DFT results

gadolinium- and silicon-doped Pca2_1 ZrO$_{2}$ with the two dopants on 6.25% and 3.12% of the cation sites respectively and 1.56% of the O sites vacant for charge compensation, zero stress, one Zr$_{29}$Gd$_{2}$SiO$_{63}$ SQS supercell, best unconstrained minimum-energy path found for switching 32 f.u. by r²SCAN (remark: not checked against measurements; its saddle is one of uniform reversal) => polarization switching barrier 36.0 meV per formula unit
Ce-substituted Pca2₁ ZrO$_{2}$, 6.25% of cation sites, +2% biaxially strained (111) film, disorder represented by a single Zr$_{30}$Ce$_{2}$O$_{64}$ SQS, concerted polarization flip along the tetragonal pathway by HSE06 on r²SCAN+rVV10 geometries (remark: not checked against measurements; the tetragonal structure is distorted) => polarization switching barrier 19.1 meV per formula unit
Y-doped polar orthorhombic Hf$_{0.5}$Zr$_{0.5}$O$_{2}$ (Pca2₁) with Y on 6.25% of cation sites and charge-compensating vacancies on 1.56% of O sites, (001) film with ε$_{xx}$ = ε$_{yy}$ = +2% in the film plane, one Hf$_{15}$Zr$_{15}$Y$_{2}$O$_{63}$ SQS supercell, homogeneous reversal, former spacer layers carrying the polarization afterwards and former polar layers acting as spacers by r²SCAN (remark: not checked against measurements; probably an upper bound; the band's highest image may be no saddle) => polarization switching barrier 9.5 meV per formula unit
Ca-doped polar orthorhombic HfO$_{2}$ (Pca2₁) with Ca on 3.12% of cation sites and charge-compensating vacancies on 1.56% of O sites, (001) film, +1% biaxial strain, one Hf$_{31}$CaO$_{63}$ SQS, lowest-barrier unconstrained switching path found, 32 f.u. by HSE06 on r²SCAN+rVV10 geometries (remark: not checked against measurements; the path passes a structure below both polar states) => polarization switching barrier 19.5 meV per formula unit
Sc-doped wurtzite AlN with Sc on 50% of cation sites, (0001) film, +2% biaxial strain, one Al$_{24}$Sc$_{24}$N$_{48}$ SQS, lowest-barrier unconstrained switching path found, 48 f.u. by r²SCAN+rVV10 (remark: not checked against measurements) => polarization switching barrier 10.3 meV per formula unit
B-doped wurtzite AlN with B on 8.33% of cation sites, (0001) thin film, in-plane biaxial strain +2%, one Al$_{44}$B$_{4}$N$_{48}$ quasirandom supercell, homogeneous ferroelectric switching along the path through the planar h-BN-like configuration by HSE06 on r²SCAN+rVV10 geometries (remark: not checked against measurements) => polarization switching barrier 283.8 meV per formula unit
In-doped wurtzite AlN with In on 33.3% of cation sites, (0001) thin film, in-plane biaxial strain +2%, one Al$_{32}$In$_{16}$N$_{48}$ quasirandom supercell, homogeneous ferroelectric switching along the path through the planar h-BN-like configuration by HSE06 on r²SCAN+rVV10 geometries (remark: not checked against measurements) => polarization switching barrier 393.2 meV per formula unit
B-doped wurtzite GaN with B on 6.25% of cation sites, σ = 0, Ga$_{45}$B$_{3}$N$_{48}$ SQS (one configuration), homogeneous P reversal, wurtzite → h-BN-like → inverted wurtzite by HSE06 on r²SCAN+rVV10 geometries (remark: not checked against measurements) => polarization switching barrier 449.5 meV per formula unit
wurtzite-type GaN with zinc substituted on 4.17% and zirconium on 4.17% of the cation sites, zero stress, one Ga$_{44}$Zn$_{2}$Zr$_{2}$N$_{48}$ SQS supercell, best unconstrained minimum-energy path found for switching 48 f.u. by HSE06 on r²SCAN+rVV10 geometries (remark: not checked against measurements) => polarization switching barrier 106.0 meV per formula unit
Sr-doped polar orthorhombic Hf$_{0.5}$Zr$_{0.5}$O$_{2}$ (Pca2₁) with Sr on 3.12% of cation sites and charge-compensating vacancies on 1.56% of O sites, zero stress, one Zr$_{16}$Hf$_{15}$SrO$_{63}$ SQS supercell, best unconstrained minimum-energy path found for switching 32 f.u. by r²SCAN (remark: not checked against measurements) => polarization switching barrier 45.2 meV per formula unit
wurtzite Al0.67Sc0.33N with Mg on 2.08% of the cation sites and Ti on 2.08% of the cation sites, stress-free, one quasi-random Al30Sc16TiMgN48 cell, uniform polarization reversal through the layered hexagonal structure by LDA (remark: not checked against measurements) => polarization switching barrier 35.0 meV per formula unit, energy of the switched state relative to the initial state, with the dopant sites unchanged 6.2 meV per formula unit, P$_{sp}$ (half the switching charge along c) 105.3 μC/cm²
wurtzite-type GaN with calcium substituted on 8.33% and tantalum on 4.17% of the cation sites, σ = 0, Ga$_{42}$Ca$_{4}$Ta$_{2}$N$_{48}$ SQS (one configuration), homogeneous P reversal, wurtzite → h-BN-like → inverted wurtzite by r²SCAN+rVV10 (remark: not checked against measurements) => polarization switching barrier 374.4 meV per formula unit, energy of the switched state relative to the initial state, with the dopant sites unchanged 4.2 meV per formula unit, P$_{sp}$ (half the switching charge along c) 126.7 μC/cm²
La-doped polar orthorhombic HfO$_{2}$ (Pca2₁) with La on 6.25% of cation sites and charge-compensating vacancies on 1.56% of O sites, zero stress, single Hf$_{30}$La$_{2}$O$_{63}$ SQS cell, homogeneous polarization switching with polar and spacer layers interchanged by HSE06 on r²SCAN+rVV10 geometries (remark: not checked against measurements; may be too low, as this method's own top may lie elsewhere; another path to the same state is lower) => polarization switching barrier 45.5 meV per formula unit
wurtzite-type AlN with magnesium substituted on 8.33% and hafnium on 8.33% of the cation sites, σ = 0, Al$_{40}$Mg$_{4}$Hf$_{4}$N$_{48}$ SQS (one configuration), homogeneous P reversal, wurtzite → h-BN-like → inverted wurtzite by r²SCAN (remark: not checked against measurements) => polarization switching barrier 158.9 meV per formula unit, energy of the switched state relative to the initial state, with the dopant sites unchanged 4.3 meV per formula unit, P$_{sp}$ (half the switching charge along c) 124.1 μC/cm²
Gd-doped polar orthorhombic Hf$_{0.5}$Zr$_{0.5}$O$_{2}$ (Pca2₁) with Gd on 6.25% of cation sites and charge-compensating vacancies on 1.56% of O sites, film orientation (111), biaxial strain +3%, one Hf$_{15}$Zr$_{15}$Gd$_{2}$O$_{63}$ SQS, switching path: uniform, via Pbcm, oxygen through the cation planes by r²SCAN+rVV10 (remark: not checked against measurements) => polarization switching barrier 165.5 meV per formula unit, energy of the switched state relative to the initial state, with the dopant sites unchanged -4.6 meV per formula unit, P$_{sp}$ (half the switching charge along c) 73.9 μC/cm², OOP spontaneous polarization 41.5 μC/cm²
gadolinium- and cerium-doped Pca2_1 HfO$_{2}$ with the two dopants on 6.25% and 3.12% of the cation sites respectively and 1.56% of the O sites vacant for charge compensation, zero external stress, single Hf$_{29}$Gd$_{2}$CeO$_{63}$ SQS cell, concerted ferroelectric switching by O migration across the cation layers via Pbcm by r²SCAN+rVV10 (remark: not checked against measurements) => polarization switching barrier 156.8 meV per formula unit, energy of the switched state relative to the initial state, with the dopant sites unchanged 18.6 meV per formula unit, P$_{sp}$ (half the switching charge along c) 68.4 μC/cm²
polar orthorhombic (Pca21) HfO$_{2}$, biaxial strain +2% in the (101) film plane, domain-wall-free switching through Pbcm with oxygen anions penetrating the cation planes by r²SCAN+rVV10 (remark: not checked against measurements) => polarization switching barrier 199.0 meV per formula unit, P$_{sp}$ (half the switching charge along c) 70.8 μC/cm², OOP spontaneous polarization 50.1 μC/cm²
polar orthorhombic (Pca21) HfO2 with La on 12.5% of the cation sites and W on 6.25% of the cation sites, stress-free, one quasi-random Hf26La4W2O64 cell, uniform polarization reversal with oxygen crossing the cation planes, through Pbcm by HSE06 on r²SCAN+rVV10 geometries (remark: not checked against measurements) => polarization switching barrier 190.9 meV per formula unit
La-doped wurtzite Al$_{0.75}$Sc$_{0.25}$N with La on 8.33% of cation sites, (0001) thin film, in-plane biaxial strain 0%, one Al$_{32}$Sc$_{12}$La$_{4}$N$_{48}$ quasirandom supercell, homogeneous ferroelectric switching along the path through the planar h-BN-like configuration by GGA-PBEsol (remark: not checked against measurements) => polarization switching barrier 296.5 meV per formula unit, energy of the switched state relative to the initial state, with the dopant sites unchanged 20.5 meV per formula unit, P$_{sp}$ (half the switching charge along c) 109.0 μC/cm²
Lu-doped wurtzite GaN with Lu on 16.7% of cation sites, (0001) thin film, in-plane biaxial strain -2%, one Ga$_{40}$Lu$_{8}$N$_{48}$ quasirandom supercell, homogeneous ferroelectric switching along the path through the planar h-BN-like configuration by r²SCAN+rVV10 (remark: not checked against measurements) => polarization switching barrier 554.5 meV per formula unit, energy of the switched state relative to the initial state, with the dopant sites unchanged 2.3 meV per formula unit, P$_{sp}$ (half the switching charge along c) 132.3 μC/cm²
wurtzite GaN, (0001) film at 0% biaxial strain, lowest unconstrained path found for polarization reversal in 48 formula units by r²SCAN+rVV10 (remark: not checked against measurements) => polarization switching barrier 128.0 meV per formula unit
Pca2₁ ZrO$_{2}$ with Ce on 12.5% of the cation sites, clustered on neighbouring sites, stress-free conditions, Zr$_{28}$Ce$_{4}$O$_{64}$ computational cell, concerted polarization reversal of the whole cell via the tetragonal state by r²SCAN (remark: not checked against measurements) => polarization switching barrier 22.0 meV per formula unit, energy of the switched state relative to the initial state, with the dopant sites unchanged 0.0 meV per formula unit, P$_{sp}$ (half the switching charge along c) 45.0 μC/cm²
wurtzite Al0.83Sc0.17N with In on 8.33% of the cation sites, stress-free, one quasi-random Al36Sc8In4N48 cell, lowest unconstrained path found for polarization reversal in 48 formula units by LDA (remark: not checked against measurements) => polarization switching barrier 80.2 meV per formula unit
polar o-HfO$_{2}$ co-doped with cation-site Sc (12.5%) and anion-site F (6.25%), stress-free, one Hf$_{28}$Sc$_{4}$O$_{60}$F$_{4}$ SQS, homogeneous ferroelectric reversal along the tetragonal-mediated path by LDA (remark: not checked against measurements; the tetragonal structure is distorted) => polarization switching barrier 77.5 meV per formula unit, energy of the switched state relative to the initial state, with the dopant sites unchanged 4.1 meV per formula unit, P$_{sp}$ (half the switching charge along c) 51.9 μC/cm²
polar orthorhombic (Pca21) Hf0.5Zr0.5O2 with Ge on 3.12% of the cation sites, stress-free, one quasi-random Zr16Hf15GeO64 cell, uniform polarization reversal with oxygen crossing the cation planes, through Pbcm by HSE06 on r²SCAN+rVV10 geometries (remark: not checked against measurements) => polarization switching barrier 185.7 meV per formula unit
Be/O co-substituted wurtzite AlN (2.08% of cation sites Be, 2.08% of anion sites O), σ = 0, Al$_{47}$BeN$_{47}$O SQS (one configuration), homogeneous P reversal, wurtzite → h-BN-like → inverted wurtzite by r²SCAN (remark: not checked against measurements) => polarization switching barrier 234.6 meV per formula unit, energy of the switched state relative to the initial state, with the dopant sites unchanged 0.0 meV per formula unit, P$_{sp}$ (half the switching charge along c) 134.4 μC/cm²
In-doped wurtzite AlN with In on 16.7% of cation sites, (0001) thin film, in-plane biaxial strain -1%, one Al$_{40}$In$_{8}$N$_{48}$ quasirandom supercell, homogeneous ferroelectric switching along the path through the planar h-BN-like configuration by GGA-PBEsol (remark: not checked against measurements) => polarization switching barrier 549.7 meV per formula unit, energy of the switched state relative to the initial state, with the dopant sites unchanged 0.3 meV per formula unit, P$_{sp}$ (half the switching charge along c) 134.6 μC/cm²
Mg-doped polar orthorhombic HfO$_{2}$ (Pca2₁) with Mg on 3.12% of cation sites and charge-compensating vacancies on 1.56% of O sites, (111) film with ε$_{xx}$ = ε$_{yy}$ = -1% in the film plane, one Hf$_{31}$MgO$_{63}$ SQS supercell, homogeneous reversal, former spacer layers carrying the polarization afterwards and former polar layers acting as spacers by r²SCAN (remark: not checked against measurements; another path to the same state is lower) => polarization switching barrier 67.3 meV per formula unit
Gd-doped polar orthorhombic ZrO$_{2}$ (Pca2₁) with Gd on 6.25% of cation sites and charge-compensating vacancies on 1.56% of O sites, (111) film with ε$_{xx}$ = ε$_{yy}$ = +2% in the film plane, one Zr$_{30}$Gd$_{2}$O$_{63}$ SQS supercell, homogeneous reversal, former spacer layers carrying the polarization afterwards and former polar layers acting as spacers by r²SCAN (remark: not checked against measurements) => polarization switching barrier 9.7 meV per formula unit, energy of the switched state relative to the initial state, with the dopant sites unchanged -5.6 meV per formula unit, P$_{sp}$ (half the switching charge along c) 39.6 μC/cm²
In-doped polar orthorhombic HfO$_{2}$ (Pca2₁) with In on 6.25% of cation sites and charge-compensating vacancies on 1.56% of O sites, zero stress, single Hf$_{30}$In$_{2}$O$_{63}$ SQS cell, homogeneous polarization switching with polar and spacer layers interchanged by r²SCAN+rVV10 (remark: not checked against measurements; another path to the same state is lower) => polarization switching barrier 95.5 meV per formula unit
polar orthorhombic (Pca21) ZrO2 with Al on 12.5% of the cation sites and compensating vacancies on 3.12% of the O sites, stress-free, one quasi-random Zr28Al4O62 cell, uniform polarization reversal with oxygen crossing the cation planes, through Pbcm by r²SCAN+rVV10 (remark: not checked against measurements; the polar phase is strongly distorted) => polarization switching barrier 159.7 meV per formula unit, energy of the switched state relative to the initial state, with the dopant sites unchanged 24.7 meV per formula unit, P$_{sp}$ (half the switching charge along c) 80.1 μC/cm²
In-doped wurtzite Ga$_{0.75}$Sc$_{0.25}$N with In on 8.33% of cation sites, σ = 0, Ga$_{32}$Sc$_{12}$In$_{4}$N$_{48}$ SQS (one configuration), homogeneous P reversal, wurtzite → h-BN-like → inverted wurtzite by LDA (remark: not checked against measurements) => polarization switching barrier 245.9 meV per formula unit, energy of the switched state relative to the initial state, with the dopant sites unchanged 5.6 meV per formula unit, P$_{sp}$ (half the switching charge along c) 121.8 μC/cm²